Calculated properties

We ran r²SCAN on KIrCl2F4 in C2/c and found that its largest atomic moment is 0.82 μB, its magnetisation is 0.00 T and its lead of parallel spins over the best other order is -2.9 meV per magnetic atom.

When BaCe2ThO6 in P-3m1 is calculated with r2SCAN+U, the density is 7.48 g/cm³ and the energy above competing phases is 37 meV/atom.

We ran GGA-PBE on TiNbOs2 in Fm-3m and found that its volume is 15.5 Å³/atom.

When MgS in Pm-3m is calculated with r²SCAN, the largest atomic moment is 0.15 μB, the magnetisation is 0.06 T, the size of the spin polarisation at Fermi level is 49 % and the lead of parallel spins over the best other order is 5 meV per magnetic atom.

When Cs4Cu2Cd5Se8 in I222 is calculated with HSE, the calculated least direct gap is 1.78 eV.

When LuCuAs2 in P4/nmm is calculated with r²SCAN, the calculated band gap is 0.00 eV.

When ZrVCo4Ga2 in P4/mmm is calculated with r²SCAN, the largest atomic moment is 1.27 μB, the magnetisation is 0.00 T, the size of the spin polarisation at Fermi level is 0.0 % and the lead of parallel spins over the best other order is -34 meV per magnetic atom.

When SrInGe in P63/mmc is calculated with r²SCAN, the volume is 28.2 Å³/atom.

When NiAs-type MnSe (double counting: following, kelvin: 600) is calculated with PBEsol+DMFT at 600 K with no U on the anions, the magnetic ions' share of the states at the poorer edge of the gap by DMFT, taken as 0 if there is no gap or a wide band sets it is 0.0 %.

We ran r2SCAN+U on CrV(PO4)2F2 in P-1 and found that its density is 3.36 g/cm³ and its energy above competing phases is 49 meV/atom.

When Rb3LiPb2O6 in C2/m is calculated with r2SCAN+rVV10, the density is 6.83 g/cm³, the energy above competing phases is 14 meV/atom and the cohesive energy is 3.73 eV/atom.

When Li2CoSiO4 in Pmn21 is calculated with r²SCAN, the volume is 10.1 Å³/atom.

When Zr2CoRu5B2 in P4/mbm is calculated with r²SCAN, the shear modulus is 127 GPa and the Young's modulus is 326 GPa.

We ran r²SCAN on full-Heusler Co2TiSi (NSP calculation) and found that its volume is 11.4 Å³/atom.

We ran r²SCAN on goethite (FeO(OH)) and found that its energy of formation is -1.45 eV/atom. Measurements on FeO(OH) (Pnma) find a formation enthalpy of -133.6 kcal/mol, or -1.448 eV/atom (α, goethite).

When Cr2N in Pnnm is calculated with GGA-PBE, the density is 6.72 g/cm³, the energy above competing phases is 7 meV/atom, the cohesive energy is 4.89 eV/atom and the states at Fermi level is 0.86 per eV per atom. In experiments on Cr2N (hexagonal, P-31m), the density is 6.51 g/cm³ (theoretical) and the cohesive energy is 4.78 eV per atom (atomization enthalpy at 298 K, thermochemical cycle).